Computed values

formula & symmetry & system & functional & true shear stress (at 1.4% shear strain) [GPa] & true shear stress (at 3.5% shear strain) [GPa] & true shear stress (at 7% shear strain) [GPa] & true shear stress (at 10.5% shear strain) [GPa] & true shear stress (at 14% shear strain) [GPa] & true shear stress (at 17.5% shear strain) [GPa] \\
\hline
Si (elemental silicon) & Fd$\bar{3}$m & ordered substitutional alloy with C occupying 1/32 of the Si sites, neutral Si$_{31}$C supercell, space group I$\bar{4}$3m, (111)[11$\bar{2}$] shear, all other stress components relaxed & RPBE & 0.79 & 1.90 & 3.58 & 4.95 & 6.01 & 6.66 \\